First-principles data

rev-vdW-DF2//r2SCAN+rVV10 predicts that H2 adsorbed on a full inhibitor layer of acetic acid (bound by AcOH + OH* → C2H3O2* + H2O; 4.1 per nm²) on amorphous TiO2 with 4.1 OH per 100 Å² of surface (slab cell with a surface area of 1.46 nm²) (remark: r2SCAN+rVV10 missed its lab check on layers' densities and losses; one patch of a glass that a learned potential made) has a molecular ΔE_ads (negative for binding) of -0.08 eV. r2SCAN+rVV10 predicts that WF6 adsorbed on a full inhibitor layer of acetic acid (bound by AcOH → C2H3O2* + ½ H2; 5.6 per nm²), less one molecule per cell, on TiN (100), bare (slab cell with a surface area of 1.78 nm²) (remark: not checked against measurements) has a molecular ΔE_ads (negative for binding) of -2.56 eV.